Calculated properties

Q: What does DFT (r2SCAN) give for a neutral indium-site vacancy in Li<sub>3</sub>In (I4/mmm, #139) (32-site supercell)?
A: The density of states within about 0.4 eV of the Fermi level is 0.356 states/eV per atom.

Q: What does hybrid DFT (HSE06) give for the (11-20) K<sub>4</sub>ZnP<sub>2</sub> surface (R-3m, #166) (5.7 Å slab)?
A: The calculated band gap is 0.98 eV.

Q: What does DFT (LDA) give for an isolated sheet of TiVTe<sub>4</sub> (P2/m, #10) (2-layer stack)?
A: The calculated band gap is 0.00 eV.

Task: estimate the PBE0@PBE result for the (11-20) ordered AlAs<sub>0.5</sub>Sb<sub>0.5</sub> surface (R3m, #160) (10.5 Å slab).
Answer: calculated smallest direct gap 2.296 eV

Q: What does DFT (LDA) give for a slab model of the (0001) surface of Li (thickness ≈ 10 Å, Ag substituted for the outermost Li)?
A: The density of states within about 0.2 eV of the Fermi level is 0.352 states/eV per atom.

Task: estimate the DFT-PBEsol result for a neutral oxygen-site vacancy (site 2 of 4) in Mg<sub>4</sub>CdZnO<sub>6</sub> (P2/m, #10) (24-atom host supercell, chemical potentials taken from the elemental phases).
Answer: formation energy 4.29 eV

Task: estimate the DFT (LDA) result for a neutral hydrogen-site vacancy (next to 1 Al and 1 Ga) in ordered Al<sub>0.5</sub>Ga<sub>0.5</sub>H<sub>3</sub> (Imma, #74) (32-site supercell).
Answer: calculated widest gap near the Fermi level 0.390 eV and calculated gap between filled and empty levels 0.000 eV

Task: estimate the SCAN result for tellurium incorporated on the arsenic sublattice (site 2 of 3) in ordered AlP<sub>0.5</sub>As<sub>0.5</sub> (Pm, #6) (sublattice concentration 1/6) (remark: doubtful).
Answer: net spin moment of the cell 0.383 μB and largest spin moment on one atom 0.009 μB

Task: estimate the DFT-PBE result for the (100) InAgTe<sub>2</sub> surface (P-42<sub>1</sub>m, #113) (3.7 Å slab).
Answer: ionization potential 5.01 eV

Q: What does DFT (LDA) give for BaCa<sub>2</sub>Sb<sub>2</sub> (P-3m1, #164)?
A: The volume is 36.6 Å³/atom.

As measured, Ni2In3 (P-3m1) has a = 4.387, c = 5.295 Å (δ', D5_13).
Q: What does DFT-PBEsol give for Ni<sub>2</sub>In<sub>3</sub> (P-3m1, #164)?
A: The lattice constant a is 4.357 Å and the lattice constant c is 5.273 Å.

Q: What does DFT (r2SCAN) give for the (001) NaCl-type YBi surface (15.6 Å slab)?
A: The work function is 3.98 eV.